DFT results

ordered PbS0.5Se0.5 [P4/nmm, No. 129], (100) facet, 6.4 Å thin film | PET-OMat-S (machine-learned potential) | surface energy per unit area 0.42 J/m2
GeSiO4 [P21212], (010) surface, 9.4 Å film | PBEsol (remark: doubtful: it includes the strain energy of another functional's geometry) | surface energy per unit area 1.39 J/m2